Computed values

At the hybrid DFT (HSE06) level, Be$_2$S$_7$Zn$_5$ (No. 160) (+2% equibiaxial strain in (0001)) shows a calculated band gap E$_g$ of 3.66 eV.
According to hybrid DFT (HSE06), AuCu$_2$Li (No. 119) has a calculated band gap E$_g$ of 0.00 eV.